Simulation summary

## monoclinic Al8Mo3 in No. 12, 0.2 at% Al above stoichiometry, axes chosen so that β = 101°
RPBE + transition-state theory with r²SCAN vibrations results
remark: the same calculation in r2SCAN missed its lab check on diffusion in compounds; a lower path may exist
diffusion activation energy Q of Mo along [010] for net transport, not tracer diffusion, at 300 °C: 3.72 eV
log₁₀ of the b-axis Mo diffusivity for net mass transport (not the tracer diffusivity) in cm²/s at 100 °C: -52.5
log₁₀ of the b-axis Mo diffusivity for net mass transport (not the tracer diffusivity) in cm²/s at 300 °C: -35.0
log₁₀ of the b-axis Mo diffusivity for net mass transport (not the tracer diffusivity) in cm²/s at 400 °C: -30.1